First-principles data

crystal; symmetry; functional; 1D u_rms(Ba) at 0 K [Å]; 1D u_rms(Mn) at 0 K [Å]; 1D u_rms(Se) at 0 K [Å]
BaMnSe2; P21/c; r²SCAN+rVV10; 0.041; 0.050; 0.047